Crystal  Symmetry  Functional  Result
K3Tl3SnO8  R-3m, rhombohedral  the study of doping limits (r2SCAN, against HSE06's band edges)  n-type Fermi-level pinning position below the conduction band edge 0.30 eV; E_pin(p-type) − E_VBM 1.41 eV
CaLa2Se4  I-42d  the study of doping limits (r2SCAN+rVV10, against HSE06's band edges)  n-type Fermi-level pinning position below the conduction band edge -0.07 eV; E_pin(p-type) − E_VBM 1.29 eV; higher of the two doping limits, each measured into the gap from its band edge 1.29 eV
CdSb4Te7  P-3m1, trigonal  the study of doping limits (r2SCAN+rVV10, against HSE06's band edges)  n-type Fermi-level pinning position below the conduction band edge 0.38 eV; E_pin(p-type) − E_VBM 0.11 eV
Cd4GeSe6  Cc, monoclinic  the study of doping limits (r2SCAN+rVV10, against HSE06's band edges)  n-type Fermi-level pinning position below the conduction band edge -0.23 eV; E_pin(p-type) − E_VBM 0.39 eV
antifluorite rubidium(I) oxide  Fm-3m, cubic  the study of doping limits (r2SCAN, against HSE06's band edges)  n-type Fermi-level pinning position below the conduction band edge 0.55 eV
Hg2GeSiAs4  I-4  the study of doping limits (r2SCAN+rVV10, against HSE06's band edges)  n-type Fermi-level pinning position below the conduction band edge -0.49 eV; E_pin(p-type) − E_VBM -0.21 eV
AgMg2GaTe4  I-42m  the study of doping limits (r2SCAN+rVV10, against HSE06's band edges)  n-type Fermi-level pinning position below the conduction band edge 0.757 eV; E_pin(p-type) − E_VBM 0.52 eV
Li2SnSe3  Cc  the study of doping limits (r2SCAN+rVV10, against HSE06's band edges)  n-type Fermi-level pinning position below the conduction band edge -0.02 eV
Sc4C3  I-43d  the study of doping limits (r2SCAN, against HSE06's band edges)  n-type Fermi-level pinning position below the conduction band edge -0.256 eV; E_pin(p-type) − E_VBM -0.43 eV
K2NiF4-type Ba2ZrS4  -  the study of doping limits (r2SCAN+rVV10, against HSE06's band edges)  n-type Fermi-level pinning position below the conduction band edge -1.395 eV
Ca3AlN3  P21/c  the study of doping limits (r2SCAN+rVV10, against HSE06's band edges)  n-type Fermi-level pinning position below the conduction band edge 0.963 eV; E_pin(p-type) − E_VBM 0.49 eV
Sn(PO4)F  Pnma, orthorhombic  the study of doping limits (r2SCAN, against HSE06's band edges)  n-type Fermi-level pinning position below the conduction band edge 0.42 eV; E_pin(p-type) − E_VBM 1.43 eV
K5BaTaP4  Cc, monoclinic  the study of doping limits (r2SCAN, against HSE06's band edges)  n-type Fermi-level pinning position below the conduction band edge 0.234 eV; E_pin(p-type) − E_VBM 0.12 eV
BaLu2O4  Cmcm  the study of doping limits (r2SCAN, against HSE06's band edges)  n-type Fermi-level pinning position below the conduction band edge -0.38 eV; E_pin(p-type) − E_VBM 0.63 eV
AgZnGaSe3  Cm, monoclinic  the study of doping limits (r2SCAN, against HSE06's band edges)  n-type Fermi-level pinning position below the conduction band edge 0.20 eV; E_pin(p-type) − E_VBM -0.11 eV
CuPS  Pnma, orthorhombic  the study of doping limits (r2SCAN, against HSE06's band edges)  n-type Fermi-level pinning position below the conduction band edge -0.196 eV; E_pin(p-type) − E_VBM -1.56 eV
CuAu-ordered InGaSb2  -  the study of doping limits (r2SCAN+rVV10, against HSE06's band edges)  n-type Fermi-level pinning position below the conduction band edge -0.55 eV; E_pin(p-type) − E_VBM -0.73 eV
La3NdGa4O12  Pm, monoclinic  the study of doping limits (r2SCAN, against HSE06's band edges)  n-type Fermi-level pinning position below the conduction band edge 1.13 eV; E_pin(p-type) − E_VBM 1.18 eV
antiferrodistortive strontium titanium trioxide  -  the study of doping limits (r2SCAN, against HSE06's band edges)  n-type Fermi-level pinning position below the conduction band edge -1.24 eV; E_pin(p-type) − E_VBM 1.11 eV; doping limit (lesser of n-type and p-type) -1.24 eV
CaHgO2  R-3m, rhombohedral  the study of doping limits (r2SCAN, against HSE06's band edges)  n-type Fermi-level pinning position below the conduction band edge 0.07 eV; E_pin(p-type) − E_VBM -0.21 eV
Tl4TeCl2  I-42d, tetragonal  the study of doping limits (r2SCAN+rVV10, against HSE06's band edges)  n-type Fermi-level pinning position below the conduction band edge 0.52 eV; E_pin(p-type) − E_VBM 0.12 eV
CuMg2AlTe4  Pmn21  the study of doping limits (r2SCAN+rVV10, against HSE06's band edges)  n-type Fermi-level pinning position below the conduction band edge 1.301 eV; E_pin(p-type) − E_VBM 0.56 eV
silver potassium carbonate (KAgCO3)  Ibca, orthorhombic  the study of doping limits (r2SCAN, against HSE06's band edges)  n-type Fermi-level pinning position below the conduction band edge 1.43 eV; E_pin(p-type) − E_VBM -0.36 eV
InGaS3  Cmc2_1, orthorhombic  the study of doping limits (r2SCAN+rVV10, against HSE06's band edges)  n-type Fermi-level pinning position below the conduction band edge -0.146 eV; E_pin(p-type) − E_VBM 0.61 eV